With PBEsol ΔSCF on r2SCAN+rVV10 geometries, we obtain for a surface Rh atom (bonded to H and 9 Rh, and to Al of the adsorbate; 0.1 Å above the adsorbate-free surface's top heavy atom) beside reacted AlHMe2 (split into C2H6Al (on Rh) and H (on Rh)) on bare Rh(111) surface (adsorption density 1.01 nm⁻²) (remark: its lab check passed, but had no case like this; other products may be lower) a core-level Rh 3d5/2 binding energy (from the Fermi level, calibrated to one measured line) of 306.86 eV and a core-level Rh 3d5/2 binding-energy shift (relative to the substrate's own line) of -0.36 eV.